{"formula": "Cr2AlC", "sg": "R3m", "xc": "DFT-r2SCAN", "per cent change in a-axis length for a unit-cell volume change of 1 per cent": 0.34, "percentage lattice strain Δc/c at 1% volume dilatation": 0.31}
{"formula": "Ga2SnO4", "sg": "Ama2, orthorhombic", "xc": "DFT-r2SCAN", "per cent change in a-axis length for a unit-cell volume change of 1 per cent": 0.31, "percentage b-axis strain at 1% volumetric strain": 0.46, "percentage lattice strain Δc/c at 1% volume dilatation": 0.23}